DFT results

compound & space group & case & method & remark & result \\
\hline
orthorhombic La5Si2Sb & Fmmm, orthorhombic & Ge replacing Si (Ge_{Si}), 1 in 8 & HSEsol+SOC & - & density of electronic states g(E) within roughly 0.4 eV on either side of the Fermi level 0.942 states/eV per atom \\
ZrFe12 & Immm & neutral N interstitial, 26-atom cell & r²SCAN & - & density of electronic states g(E) within roughly 0.4 eV on either side of the Fermi level 0.509 states/eV per atom; spin polarization around the Fermi energy -31.97 %; cell spin magnetic moment 60.86 μB; highest spin moment of any atom 2.903 μB \\
D024 TiPt3 & - & Re replacing Pt (Re_{Pt}) (site 1 of 2), 1 in 24 & HSE & doubtful: the average over energy may be far from the value at the Fermi level itself, and can even change the other way & density of electronic states g(E) within roughly 0.4 eV on either side of the Fermi level 0.312 states/eV per atom \\
Pt2NiAl3 & P-4m2 & Ga substituting for Al (site 1 of 3), 1 in 12 & HSE03 & - & density of electronic states g(E) within roughly 0.4 eV on either side of the Fermi level 0.392 states/eV per atom \\
Pt3Al & Pm-3m & - & rev-vdW-DF2 & - & density of electronic states g(E) within roughly 0.4 eV on either side of the Fermi level 0.584 states/eV per atom \\
trigonal PtAgF6 & P-31c, trigonal & - & r2SCAN+SOC & - & density of electronic states g(E) within roughly 0.4 eV on either side of the Fermi level 0.699 states/eV per atom \\
Ag4Al5 & C2/m & Pb substituting for Ag (next to 5 Ag and 7 Al), 1 in 12 & GGA-PBEsol & - & density of electronic states g(E) within roughly 0.4 eV on either side of the Fermi level 0.320 states/eV per atom \\
tetragonal CoPt2Pd & P4/mmm, tetragonal & Au replacing Pd (Au_{Pd}), 1 in 8 & GGA-PBEsol & - & density of electronic states g(E) within roughly 0.4 eV on either side of the Fermi level 1.126 states/eV per atom; spin polarization around the Fermi energy -26.54 %; highest spin moment of any atom 2.017 μB \\
monoclinic PdNi3N & C2/m, monoclinic & neutral Ni vacancy (V_{Ni}) (site 2 of 3), 30-atom cell & LDA & - & density of electronic states g(E) within roughly 0.4 eV on either side of the Fermi level 1.225 states/eV per atom \\
hexagonal CaMg14Hf & P-6m2, hexagonal & Sn replacing Mg (Sn_{Mg}) (next to 2 Ca and 10 Mg), 1 in 28 & GGA-PBEsol & - & density of electronic states g(E) within roughly 0.4 eV on either side of the Fermi level 0.537 states/eV per atom \\
cubic ordered Zr0.5Ti0.5Zn2 & F-43m, cubic & - & GGA-PBEsol & - & density of electronic states g(E) within roughly 0.4 eV on either side of the Fermi level 0.707 states/eV per atom; spin polarization around the Fermi energy -18.83 %; highest spin moment of any atom 1.140 μB \\
tetragonal YPd5Te & P4/mmm, tetragonal & neutral Y interstitial (Y_{i}), 28-atom cell & r²SCAN & - & density of electronic states g(E) within roughly 0.4 eV on either side of the Fermi level 0.339 states/eV per atom \\
V3W3Mo & P-1 & Re substituting for Mo, 1 in 4 & GGA-PBEsol & - & density of electronic states g(E) within roughly 0.4 eV on either side of the Fermi level 0.679 states/eV per atom \\
tetragonal Cu2InMnSe4 & I-42m, tetragonal & Mg replacing In (Mg_{In}), 1 in 4 & GGA-PBEsol & - & density of electronic states g(E) within roughly 0.4 eV on either side of the Fermi level 0.349 states/eV per atom; spin polarization around the Fermi energy 74.79 %; cell spin magnetic moment 15 μB; highest spin moment of any atom 3.744 μB \\
InGa3N2As2 & Pm & neutral As vacancy (next to 4 Ga), 32-atom cell & OFR2 & - & density of electronic states g(E) within roughly 0.4 eV on either side of the Fermi level 0.090 states/eV per atom \\
NiAl6 & R-3 & neutral Al vacancy, 63-atom cell & LDA & - & density of electronic states g(E) within roughly 0.4 eV on either side of the Fermi level 0.380 states/eV per atom \\